| Compound | Symmetry | Case | Theory | γ_surf [J/m^2] |
|---|---|---|---|---|
| Ca3Sn5 | Cmcm | (221) surface | r2SCAN | 0.54 |